Q: What does HSE06-D3(BJ)//r2SCAN+rVV10 give for the reaction O-[C6H15Si]* + MoO2Cl2 → O-MoOCl2(O[C6H15Si])* at a full inhibitor layer of butyl(dimethylamino)dimethylsilane (bound by SiMe2(nBu)(NMe2) + H* → SiC6H15* + C2H7N; 2.1 per nm²), less one molecule per cell, on amorphous SiO2 with 4.1 OH per nm² (1.45 nm² cell) (remark: not checked against measurements; one patch of a glass that a learned potential made; the slab has a lower form)?
A: The ΔE_rxn (separated reactants → adsorbed products) is -0.64 eV.

Q: What does r2SCAN give for polar orthorhombic (Pca21) Hf0.5Zr0.5O2 with C on 12.5% of the cation sites (stress-free, one quasi-random Hf14Zr14C4O64 cell, single domain, axis 1 the long one and 3 along the polarization as counted from fluorite) (remark: not checked against measurements)?
A: The elastic stiffness constant C11 is 275 GPa, the elastic stiffness constant C22 is 297 GPa, the elastic stiffness constant C33 is 317 GPa, the elastic stiffness constant C23 is 104 GPa, the elastic stiffness constant C13 is 91 GPa and the elastic stiffness constant C12 is 106 GPa.

Q: What does HSE06 on r2SCAN geometries give for an In atom (with a share of the trapped electrons; neighbours O at 2.13, 2.14, 2.18 and 2.19 Å; nearest metal Ga at 2.66 Å; 2.27 Å from the defect) at an O vacancy holding one H (charge -1; as H on metal; the missing O was bonded to 1 In and 2 Ga; nearest metals Ga at 1.6 Å, Ga at 1.8 Å, In at 2.3 Å, Zn at 3.2 Å and Zn at 3.2 Å) in InGaZnO4 in a low-density amorphous state at 4.75 g/cm³ (remark: such values missed their lab check, which had only other elements; a learned potential made the glass; metals trap two of the electrons, and in HSE06 such forms are almost never as stable as charge +1)?
A: The QCC C_Q for In-115 is 248 MHz and the EFG asymmetry parameter η is 0.20.

Task: estimate the ωB97M-V//ωB97X-D3(BJ) result for the gas-phase dissociation AuMe2(PMe3)⁺ → AuMe(PMe3)⁺ + CH3 (remark: not checked against measurements).
Answer: fragmentation energy at 0 K 2.10 eV

Q: What does r2SCAN + Boltzmann transport with a constant mean free path give for YGa6 (P4/nbm) (r2SCAN structure) (remark: this method missed its lab check; the bands' parts of the mean Hall coefficient nearly cancel, so unequal scattering could change even its sign; so anisotropic that a polycrystal's value can lie far from the mean)?
A: The ordinary Hall coefficient for B ∥ a and ωcτ ≪ 1 at 295 K (RH < 0 for electrons) is -5.56 ×10⁻¹⁰ m³/C, the ordinary part of the weak-field Hall coefficient at 295 K for H//c (RH < 0 if electron-like) is 1.12 ×10⁻¹⁰ m³/C and the low-field ordinary Hall constant at 295 K, averaged over field directions (positive if hole-like) is -3.33 ×10⁻¹⁰ m³/C.

Task: estimate the r2SCAN result for a dangling bond on an N atom bonded to two Si and one Al, near Si3N4/polar-Al0.25Ga0.75N interfaces (1.2 Å into the amorphous Si3N4 from interface 1, the metal face, (0001), of Al0.25Ga0.75N against Si3N4, total charge 0, reaction: N-H + H′2 → N-H′ + HH′) (remark: one path at one site in one model; an end point may not be fully relaxed; more than one step, with one saddle converged; not checked against measurements).
Answer: ETS − EIS 1.21 eV

Q: What does r2SCAN+rVV10 give for the Co_2 cluster on Ru(0001) with a 1/4 ML (2×2) O overlayer in hcp hollow sites (remark: the slab's magnetism may be an artefact; this method missed its lab check; reactions weren't searched for, so a lower one may exist)?
A: The energy of the configuration with broken surface bonds relative to the lowest-energy intact one is -0.52 eV.

Task: estimate the PBE0-D3(BJ)//ωB97X-D3(BJ) result for the gas-phase ion-pair formation e⁻ + La(OMe)2 → La(OMe)⁺ + OCH3⁻ + e⁻ (remark: not checked against measurements).
Answer: thermodynamic threshold (T = 0 K) 8.40 eV

Q: What does harmonic transition-state theory on optB88-vdW//rev-vdW-DF2 give for bond scission in SiH3Br* yielding SiH2Br* + H* on hexagonal MoSi2(10-11) terminated by Si atoms (remark: the same calculation in rev-vdW-DF2 missed its lab check on barriers; the saddle is mainly another motion than the bond's breaking; further bonds break past the saddle)?
A: The log10(kf/s⁻¹) at 200 °C is 9.4, the log10(kf/s⁻¹) at 300 °C is 9.8, the log10(kf/s⁻¹) at 400 °C is 10.1, the log10 of the reverse rate constant in s⁻¹ at 300 °C, per site at unit coverages is 4.4 and the log10 of the reaction probability per incident gas molecule at 300 °C is -1.7.

Q: What does r2SCAN + T-matrix and Boltzmann transport give for Pb on Al's site in wurtzite AlN (P63mc) (charge -1, no free-carrier scattering, 1e20 defects/cm³, averaged over directions) (remark: this method missed its lab check on dopants that give free carriers; the defect's scattering is probably a little low)?
A: The lattice contribution to thermal conductivity at 300 K including boundary scattering with Lb = 20 nm is 26.8 W m⁻¹ K⁻¹, the lattice contribution to thermal conductivity at 300 K including boundary scattering with Lb = 100 nm is 51.2 W m⁻¹ K⁻¹ and the lattice contribution to thermal conductivity at 300 K including boundary scattering with Lb = 1000 nm is 70.4 W m⁻¹ K⁻¹.

Task: estimate the scalar-relativistic PBE0 result for an isolated pair of neutral Mg and Sn atoms (lowest electronic state found, relative to the separate atoms) (remark: not checked against measurements).
Answer: pair interaction energy at an interatomic distance of 0.2 Å 10707.2 eV, pair interaction energy at an interatomic distance of 0.25 Å 6589.6 eV, pair interaction energy at an interatomic distance of 0.3 Å 4367.5 eV, pair interaction energy at an interatomic distance of 0.35 Å 3046.2 eV, pair interaction energy at an interatomic distance of 0.4 Å 2163.5 eV and pair interaction energy at an interatomic distance of 0.45 Å 1556.1 eV

Task: estimate the PBEsol on HSE06 geometries result for the Al-Fe pair (Al_Si–Fe_i) in c-silicon (charge 0, spin 3/2, about Cs symmetry, nucleus: Si with 4 Si at 2.32 to 2.35 Å, 4.82 Å from the atom with the most spin) (remark: the isotropic part lacks core polarization).
Answer: ²⁹Si isotropic hyperfine coupling constant -6.01 MHz and A_dip(²⁹Si) (A∥ = A_iso + 2A_dip) -2.15 MHz